1. ThSi2 [P6/mmm], (20-21) surface: r2SCAN meta-GGA work function 3.9 eV
2. NaCuO2 [C2/m], temperature: 300, mass of: Na, mass: 6.9: Boltzmann equation in the hybrid HSE06, with Na's mass set to 6.9 share of the lattice thermal conductivity that is tunnelling between modes at 300 K by the Boltzmann equation in HSE06, with one element's mass changed 0.91 %, share of the heat-carrying phonons' scattering that is by four-phonon collisions at 300 K by the Boltzmann equation in HSE06, with one element's mass changed 11.4 %, free path beyond which half of the heat is carried at 300 K by the Boltzmann equation in HSE06, with one element's mass changed 42.9 nm, lattice thermal conductivity along a at 300 K by the Boltzmann equation in HSE06, with one element's mass changed 6.55 W/(m K), lattice thermal conductivity along b at 300 K by the Boltzmann equation in HSE06, with one element's mass changed 74.91 W/(m K), lattice thermal conductivity along c at 300 K by the Boltzmann equation in HSE06, with one element's mass changed 6.86 W/(m K)
3. Sr₄SiBi₄ [P4̄3n, no. 218]: r²SCAN+rVV10 volume 36 Å³/atom
4. stannite Cu₂HgSiTe₄: HSE06 hybrid DFT energy of formation -0.2 eV/atom
5. La₂Gd₂Cu₂MnO₁₀ [P2₁/c, no. 14]: r²SCAN+U (remark: the magnetic order is undecided) net moment 0.0 μB/atom
6. Mg3W2Mo3N10 [P63/mmc], (10-10) surface: r2SCAN meta-GGA surface energy 2.8 J/m2
7. indium sulfide (In₂S₃) [Fddd, no. 70], temperature: 300, carriers: electrons, doping: 19: AMSET, without screening, in r²SCAN with spin-orbit coupling mobility of electrons at 300 K by AMSET 22 cm²/(V s), Seebeck coefficient with 10¹⁹ electrons per cm³ at 300 K by AMSET -309 μV/K, peak power factor with electrons at 300 K by AMSET 5.0 μW/(cm K²); vs experiment: In2S3 (I41/amd): electron mobility 17.6 cm²/(V s)
8. SnGeO4 [P2/c], temperature: 300, bands: hse06, carriers: electrons, doping: 19: strained cells' levels (r²SCAN, without spin-orbit coupling) electrons' deformation potential 11.7 eV
9. CsNa₂Sn₂Cl₇ [Fmm2, no. 42]: r2SCAN meta-GGA energy of formation -1.7 eV/atom
10. Si19C4 [P-43n]: r2SCAN meta-GGA bulk modulus 106 GPa
11. LaGaO [Cmcm, no. 63]: r2SCAN meta-GGA bulk modulus 63 GPa
12. MgSi₇C₇ [P3m1, no. 156], (011̄1) face: r2SCAN meta-GGA (remark: may be polar) surface energy 2.5 J/m2